Simulation summary

| formula | symmetry | functional | result |
|---|---|---|---|
| orthorhombic Co$_6$WTi | #65 | DFT (r2SCAN) | partial DOS of Ti 3d states at E$_F$ per eV and Ti atom 0.13; partial DOS of W 5d states at E$_F$ per eV and W atom 0.11; partial DOS of Co 3d states at E$_F$ per eV and Co atom 0.60 |
| hexagonal Al$_2$NiHf$_6$ | #189 | DFT (r2SCAN) | partial DOS of Hf 5d states at E$_F$ per eV and Hf atom 0.91; partial DOS of Ni 3d states at E$_F$ per eV and Ni atom 0.31; partial DOS of Al 3p states at E$_F$ per eV and Al atom 0.29 |
| NbCoP | P21/m | DFT (r2SCAN) | partial DOS of Nb 4d states at E$_F$ per eV and Nb atom 0.83; partial DOS of Co 3d states at E$_F$ per eV and Co atom 0.83; partial DOS of P 3p states at E$_F$ per eV and P atom 0.085 |
| hexagonal VCs$_6$As$_4$ | #186 | r²SCAN+rVV10 | partial DOS of V 3d states at E$_F$ per eV and V atom 0.047; partial DOS of As 4s states at E$_F$ per eV and As atom 0.001; partial DOS of As 4p states at E$_F$ per eV and As atom 1.57 |
| tetragonal AlNb$_2$Sc | #123 | DFT (r2SCAN) | partial DOS of Sc 3d states at E$_F$ per eV and Sc atom 0.60; partial DOS of Nb 4d states at E$_F$ per eV and Nb atom 0.75; partial DOS of Al 3p states at E$_F$ per eV and Al atom 0.11 |
| orthorhombic InRh$_2$Y$_6$ | #71 | DFT (r2SCAN) | partial DOS of Y 4d states at E$_F$ per eV and Y atom 0.80; partial DOS of Rh 4d states at E$_F$ per eV and Rh atom 0.16; partial DOS of In 5s states at E$_F$ per eV and In atom 0.027; partial DOS of In 5p states at E$_F$ per eV and In atom 0.31 |
| orthorhombic Zn$_3$Cu$_2$ | #74 | DFT (r2SCAN) | partial DOS of Cu 3d states at E$_F$ per eV and Cu atom 0.062; partial DOS of Zn 3d states at E$_F$ per eV and Zn atom 0.005 |
| hexagonal Ni$_3$SrGe$_2$ | #194 | DFT (r2SCAN) | partial DOS of Sr 4d states at E$_F$ per eV and Sr atom 0.28; partial DOS of Ni 3d states at E$_F$ per eV and Ni atom 0.51; partial DOS of Ge 4s states at E$_F$ per eV and Ge atom 0.032; partial DOS of Ge 4p states at E$_F$ per eV and Ge atom 0.25 |
| tetragonal Ga$_5$MgSc$_4$ | #123 | DFT (r2SCAN) | partial DOS of Sc 3d states at E$_F$ per eV and Sc atom 0.77; partial DOS of Ga 4s states at E$_F$ per eV and Ga atom 0.066; partial DOS of Ga 4p states at E$_F$ per eV and Ga atom 0.25 |
| cubic perovskite CsYbF3 | Pm-3m | DFT (r2SCAN) | partial DOS of Yb 5d states at E$_F$ per eV and Yb atom 0.001; partial DOS of Yb 4f states at E$_F$ per eV and Yb atom 1.40; partial DOS of F 2p states at E$_F$ per eV and F atom 0.003 |
| orthorhombic BiBa$_2$SbSe$_5$ | #36 | r²SCAN+rVV10 | partial DOS of Ba 5d states at E$_F$ per eV and Ba atom 0.005; partial DOS of Bi 6s states at E$_F$ per eV and Bi atom 0.00; partial DOS of Bi 6p states at E$_F$ per eV and Bi atom 0.030; partial DOS of Sb 5s states at E$_F$ per eV and Sb atom 0.011; partial DOS of Sb 5p states at E$_F$ per eV and Sb atom 0.014; partial DOS of Se 4p states at E$_F$ per eV and Se atom 0.014 |
| monoclinic Ba$_6$Sb$_2$AsSe | #14 | r²SCAN+rVV10 | partial DOS of Ba 5d states at E$_F$ per eV and Ba atom 0.39; partial DOS of Sb 5s states at E$_F$ per eV and Sb atom 0.010; partial DOS of Sb 5p states at E$_F$ per eV and Sb atom 0.078; partial DOS of As 4s states at E$_F$ per eV and As atom 0.008; partial DOS of As 4p states at E$_F$ per eV and As atom 0.065; partial DOS of Se 4p states at E$_F$ per eV and Se atom 0.035 |
| tetragonal Al$_4$GaAg$_3$Ca$_2$ | #115 | DFT (r2SCAN) | partial DOS of Ca 3d states at E$_F$ per eV and Ca atom 0.43; partial DOS of Ag 4d states at E$_F$ per eV and Ag atom 0.072; partial DOS of Ga 4s states at E$_F$ per eV and Ga atom 0.036; partial DOS of Ga 4p states at E$_F$ per eV and Ga atom 0.32; partial DOS of Al 3p states at E$_F$ per eV and Al atom 0.54 |
| orthorhombic Zr$_4$BN | #74 | DFT (r2SCAN) | partial DOS of Zr 4d states at E$_F$ per eV and Zr atom 0.42; partial DOS of B 2p states at E$_F$ per eV and B atom 0.12; partial DOS of N 2p states at E$_F$ per eV and N atom 0.046 |
| Ag3Te2Cl2 | C2/m | r²SCAN+rVV10 | partial DOS of Ag 4d states at E$_F$ per eV and Ag atom 0.15; partial DOS of Te 5s states at E$_F$ per eV and Te atom 0.005; partial DOS of Te 5p states at E$_F$ per eV and Te atom 0.61; partial DOS of Cl 3p states at E$_F$ per eV and Cl atom 0.16 |
| WP2 | C2/m | DFT (r2SCAN) | partial DOS of W 5d states at E$_F$ per eV and W atom 0.45; partial DOS of P 3p states at E$_F$ per eV and P atom 0.10 |
| ZrFeNi | Imma | DFT (r2SCAN) | partial DOS of Zr 4d states at E$_F$ per eV and Zr atom 0.95; partial DOS of Fe 3d states at E$_F$ per eV and Fe atom 0.81; partial DOS of Ni 3d states at E$_F$ per eV and Ni atom 0.67 |
| Ca4Co2NiC5 | C2/m | DFT (r2SCAN) | partial DOS of Ca 3d states at E$_F$ per eV and Ca atom 0.14; partial DOS of Co 3d states at E$_F$ per eV and Co atom 0.69; partial DOS of Ni 3d states at E$_F$ per eV and Ni atom 0.50; partial DOS of C 2p states at E$_F$ per eV and C atom 0.21 |
| tetragonal Co$_2$PrAs$_2$ | #139 | DFT (r2SCAN) | partial DOS of Pr 5d states at E$_F$ per eV and Pr atom 0.39; partial DOS of Co 3d states at E$_F$ per eV and Co atom 0.54; partial DOS of As 4s states at E$_F$ per eV and As atom 0.030; partial DOS of As 4p states at E$_F$ per eV and As atom 0.21 |
| orthorhombic Zn$_4$ZrY | #47 | DFT (r2SCAN) | partial DOS of Y 4d states at E$_F$ per eV and Y atom 1.13; partial DOS of Zr 4d states at E$_F$ per eV and Zr atom 1.76; partial DOS of Zn 3d states at E$_F$ per eV and Zn atom 0.019 |
| rhombohedral GaV$_2$N | #166 | DFT (r2SCAN) | partial DOS of V 3d states at E$_F$ per eV and V atom 1.06; partial DOS of Ga 4s states at E$_F$ per eV and Ga atom 0.045; partial DOS of Ga 4p states at E$_F$ per eV and Ga atom 0.16; partial DOS of N 2p states at E$_F$ per eV and N atom 0.079 |
| La2Mg3In4 | Cmce | DFT (r2SCAN) | partial DOS of La 5d states at E$_F$ per eV and La atom 1.09; partial DOS of La 4f states at E$_F$ per eV and La atom 0.073; partial DOS of In 5s states at E$_F$ per eV and In atom 0.043; partial DOS of In 5p states at E$_F$ per eV and In atom 0.45 |
| monoclinic Zn$_9$Au$_3$La | #12 | DFT (r2SCAN) | partial DOS of La 5d states at E$_F$ per eV and La atom 1.44; partial DOS of La 4f states at E$_F$ per eV and La atom 0.098; partial DOS of Au 5d states at E$_F$ per eV and Au atom 0.11; partial DOS of Zn 3d states at E$_F$ per eV and Zn atom 0.008 |
| hexagonal Ru$_3$Sc$_3$SiP$_2$ | #189 | DFT (r2SCAN) | partial DOS of Sc 3d states at E$_F$ per eV and Sc atom 0.20; partial DOS of Ru 4d states at E$_F$ per eV and Ru atom 0.46; partial DOS of Si 3p states at E$_F$ per eV and Si atom 0.12; partial DOS of P 3p states at E$_F$ per eV and P atom 0.050 |
| monoclinic Au$_4$Pt$_2$Ba$_3$ | #12 | DFT (r2SCAN) | partial DOS of Ba 5d states at E$_F$ per eV and Ba atom 0.29; partial DOS of Pt 5d states at E$_F$ per eV and Pt atom 0.28; partial DOS of Au 5d states at E$_F$ per eV and Au atom 0.086 |
| rhombohedral MoV$_8$Hf$_3$ | #160 | DFT (r2SCAN) | partial DOS of Hf 5d states at E$_F$ per eV and Hf atom 1.25; partial DOS of V 3d states at E$_F$ per eV and V atom 1.29; partial DOS of Mo 4d states at E$_F$ per eV and Mo atom 0.66 |
| Sr2Ag17 | R-3m | DFT (r2SCAN) | partial DOS of Sr 4d states at E$_F$ per eV and Sr atom 0.36; partial DOS of Ag 4d states at E$_F$ per eV and Ag atom 0.032 |
| Ba2PdInO6 | Fm-3m | DFT (r2SCAN) | partial DOS of Ba 5d states at E$_F$ per eV and Ba atom 0.090; partial DOS of Pd 4d states at E$_F$ per eV and Pd atom 1.45; partial DOS of In 5s states at E$_F$ per eV and In atom 0.001; partial DOS of In 5p states at E$_F$ per eV and In atom 0.028; partial DOS of O 2p states at E$_F$ per eV and O atom 0.70 |
| cubic PtRhFeMg | #216 | DFT (r2SCAN) | partial DOS of Fe 3d states at E$_F$ per eV and Fe atom 1.36; partial DOS of Rh 4d states at E$_F$ per eV and Rh atom 0.92; partial DOS of Pt 5d states at E$_F$ per eV and Pt atom 0.60 |
| SrCu5P2 | Immm | DFT (r2SCAN) | partial DOS of Sr 4d states at E$_F$ per eV and Sr atom 0.38; partial DOS of Cu 3d states at E$_F$ per eV and Cu atom 0.12; partial DOS of P 3p states at E$_F$ per eV and P atom 0.36 |
| Ba6S5F | C2/m | r²SCAN+rVV10 | partial DOS of Ba 5d states at E$_F$ per eV and Ba atom 0.42; partial DOS of S 3p states at E$_F$ per eV and S atom 0.019; partial DOS of F 2p states at E$_F$ per eV and F atom 0.009 |
| tetragonal MgSc$_2$Y | #99 | DFT (r2SCAN) | partial DOS of Y 4d states at E$_F$ per eV and Y atom 0.95; partial DOS of Sc 3d states at E$_F$ per eV and Sc atom 0.88 |